DFT results

| crystal | symmetry | system | method | remark | lower limit of the stable charge states [e] |
|---|---|---|---|---|---|
| monoclinic As2Se3 | - | Co(As) defect, 4e Wyckoff site, 3 Se neighbours, mean distance 2.42 Å | hybrid DFT (HSE06) | a further charge may be stable; this method missed its lab check | -1 |
| ordered Mg0.75Cd0.25Te | P-43m, #215 | Si(Te) defect, ordered alloy | hybrid DFT (HSE06) | a further charge may be stable | -2 |